DFT results

According to r2SCAN+rVV10, the short-circuited MoN/wz-Al0.86Sc0.14N/MoN heterostructure (Mo-terminated electrodes, all layers (0001)-oriented) (8 cation monolayers (ML), ordered zigzag-chain arrangement of the rarer cation, NiAs-type MoN lattice-matched to the film by strain, ideal abrupt interfaces, one domain, counting starts at the interface at the tail of P) (remark: not checked against measurements) has an out-of-plane polar offset Δz(cation–anion) at cation plane 7 of 0.57 angstrom and an out-of-plane polar offset Δz(cation–anion) at cation plane 8 of 0.61 angstrom.
At the r2SCAN+rVV10 level, a tetragonal PbTiO3(001) thin film (space group P4mm) with rhodium (001) top and bottom electrodes shorted together (16 cation planes thick, ending in TiO2 below and PbO above, fcc Rh strained to fit the film, abrupt single-domain model, polarized away from the top interface, planes counted from the interface that the polarization points away from) (remark: not checked against measurements) shows an out-of-plane polar offset Δz(cation–anion) at cation plane 7 of 0.29 angstrom, an out-of-plane polar offset Δz(cation–anion) at cation plane 8 of 0.24 angstrom, an out-of-plane polar offset Δz(cation–anion) at cation plane 9 of 0.30 angstrom, an out-of-plane polar offset Δz(cation–anion) at cation plane 10 of 0.24 angstrom, an out-of-plane polar offset Δz(cation–anion) at cation plane 11 of 0.29 angstrom and an out-of-plane polar offset Δz(cation–anion) at cation plane 12 of 0.24 angstrom.
According to r2SCAN+rVV10, (0001)-oriented wurtzite Al0.86B0.14N between shorted (111)-oriented copper electrodes (single-domain ordered alloy film of 8 cation planes, less abundant cation in zigzag chains, atomically sharp contacts to fcc copper strained to the film, first plane at the interface P points away from) (remark: not checked against measurements; the electrode is strained by up to 6.1%) has an out-of-plane polar offset Δz(cation–anion) at cation plane 7 of 0.55 angstrom and an out-of-plane polar offset Δz(cation–anion) at cation plane 8 of 0.59 angstrom.
According to r2SCAN+rVV10, (0001)-oriented wurtzite Al0.67Sc0.33N between shorted (110)-oriented molybdenum electrodes (8 cation planes thick, ordered alloy with zigzag chains of the rarer cation, bcc Mo strained to fit the film, abrupt single-domain model, polarized from bottom to top, with one N vacancy in the layer of cation plane 7 from the bottom, one per 83 Å², neutral cell, planes counted from the interface that the polarization points away from) (remark: not checked against measurements) has an out-of-plane polar offset Δz(cation–anion) at cation plane 7 of 0.53 angstrom and an out-of-plane polar offset Δz(cation–anion) at cation plane 8 of 0.60 angstrom.